tantalum(IV) oxide (TaO2) (space group Fm-3m, No. 225), (210) surface by r²SCAN => ionization energy 4.11 eV
Au2RuO6 (space group C2/m, No. 12) by r²SCAN => calculated band gap 0.19 eV
Pd2SnS12 (space group P-1, No. 2) by the RPA on formation and cohesion (on r²SCAN's orbitals) => cohesive energy by the RPA 3.04 eV per atom
In5BiSe (space group P6/mmm, No. 191) by r²SCAN+rVV10 => energy of formation 0.02 eV/atom
KBaBi2CrTc3O12 (space group R3, No. 146) by r²SCAN => density 7.42 g/cm³, energy above competing phases 44 meV/atom, cohesive energy 5.03 eV/atom
cupric molybdate (CuMoO4) (space group Cmcm, No. 63) by r²SCAN+U => bulk modulus 75 GPa; vs observed: CuMoO4 (α, P-1): bulk modulus 67 GPa (powder, second-order Birch-Murnaghan fit, B0' fixed at 4, high-pressure XRD)
InWO (space group P-1, No. 2) by r²SCAN => calculated band gap 0.00 eV
Cs2KAs (space group P63/mmc, No. 194) by r²SCAN+rVV10 => volume 42.8 Å³/atom
ZrCo3(01-18) slab (space group R-3m, No. 166) by r²SCAN => work function 4.33 eV
Nb6Mn6BeSi5 (space group P-62m, No. 189) by r²SCAN => shear modulus 117 GPa, Young's modulus 283 GPa
CuGaMoO5 (space group Pc, No. 7) by r²SCAN => density 4.74 g/cm³, cohesive energy 5.03 eV/atom
W2Fe6C (space group Pmmm, No. 47), double counting: fixed, kelvin: 600 by r²SCAN+DMFT at 600 K with a fixed double counting => magnetic ions' share of the states at the poorer edge of the gap by DMFT, taken as 0 if there is no gap or a wide band sets it 0.00 %